AlCl3 adsorbed on TiN(111), with a full layer of O in the places of the next N, coverage 1.08 per nm², intact; rev-vdW-DF2 (remark: an idealized termination; a bond of the surface opens); shortest bond length between an Cl atom of the adsorbate and an Ti atom of the surface: 2.35 angstrom